Computed values

the gas-phase reaction Ti(CH3CH(CH3)O)4 → Ti(CH3CH(CH3)O)3(CH3) + CH3CHO was studied in ωB97M-V//PBE0-D3(BJ) (remark: this method missed its lab check on main-group barriers), where its single-step activation enthalpy at 298 K equals 228.7 kJ mol⁻¹.
Within ωB97M-V//PBE0-D3(BJ), the gas-phase reaction SbH2(SMe) → SbH + MeSH (remark: not checked against measurements; the products need a change of spin) is found to have a single-step enthalpy barrier at 298 K of 158.7 kJ mol⁻¹, a one-step free-energy barrier, ΔG‡, at T = 298 K and p = 1 bar of 157 kJ mol⁻¹, a one-step free-energy barrier, ΔG‡, at T = 500 K and p = 1 bar of 156 kJ mol⁻¹ and a one-step free-energy barrier, ΔG‡, at T = 700 K and p = 1 bar of 156 kJ mol⁻¹.
the gas-phase reaction MoI4 + SiH4 → MoHI3 + SiH3I was studied in CCSD(T)//PBE0-D3(BJ) (remark: not checked against measurements; oxidative addition wasn't searched), where its enthalpy of activation at 298 K (one step, relative to separated reactants) equals 86.3 kJ mol⁻¹.
Within ωB97M(2)//PBE0-D3(BJ), the gas-phase reaction SiMe3(NC4H8) + H2O → SiMe2(NC4H8)(OH) + CH4 (NC4H8: pyrrolidino) (remark: not checked against measurements; the barrier from the reactants' complex may be much higher) is found to have an enthalpy of activation at 298 K (one step, relative to separated reactants) of 185.8 kJ mol⁻¹.
Within CCSD(T)//ωB97X-D3(BJ), the abstraction ScCl3(g) + H(g) → ScCl2(g) + HCl(g) (remark: the same calculation in ωB97M-V missed its lab check on activation energies; the saddle lies below the separated products; its basis overbinds saddles with such heavy atoms, so the barrier is probably too low) is found to have an activation enthalpy ΔH‡ at 298 K for the doublet pathway from isolated reactants of 20.0 kJ mol⁻¹.
the gas-phase reaction Sn(OEt)4 → Sn(OH)(OEt)3 + C2H4 was studied in ωB97M(2)//PBE0-D3(BJ) (remark: not checked against measurements), where its single-step enthalpy barrier at 298 K equals 251.4 kJ mol⁻¹.
the gas-phase reaction RuCp(allyl)(CO) + NH3 → Ru(allyl)(NH2)(CO) + CpH was studied in r2SCAN-D4//PBE0-D3(BJ) (remark: not checked against measurements; the saddle lies below the separated products; the barrier from the reactants' complex may be much higher), where its enthalpy of activation at 298 K (one step, relative to separated reactants) equals 141.7 kJ mol⁻¹.
Within CCSD(T)//ωB97X-D3(BJ), gas-phase ligand exchange between ScBr3 and SiH2Cl2 to form ScBr2Cl and SiH2BrCl (remark: not checked against measurements; its basis overbinds saddles with such heavy atoms, so the barrier is probably too low) is found to have a singlet TS enthalpy relative to isolated reactants (T = 298 K) of 9.9 kJ mol⁻¹.